CHCHCHC* + O* → CCHCHC* + OH* on Mo(110) / RPBE//rev-vdW-DF2 / activation barrier from the separately adsorbed reactants: 1.36 eV
BH3* + Cl* → BH2* + HCl* on Ir(111) / optB88-vdW//rev-vdW-DF2 (remark: the same calculation in rev-vdW-DF2 missed its lab check; only an estimate, as no saddle converged; the top lies below the separated reactants or products) / activation barrier from the separately adsorbed reactants: 1.06 eV
H2O* + I* → HI* + OH* on Ru(0001) / RPBE//rev-vdW-DF2 / activation barrier from the separately adsorbed reactants: 1.98 eV
reaction Rh(cod)(Cp)* + O* → Rh(Cp)* + cyclo[CH(O)CH2CH2CHCHCH2CH2CH]* on Rh(111), cod: 1,5-cyclooctadiene / RPBE//rev-vdW-DF2 (remark: the path may rise further; only an estimate, as no saddle converged) / activation barrier from the separately adsorbed reactants: 1.75 eV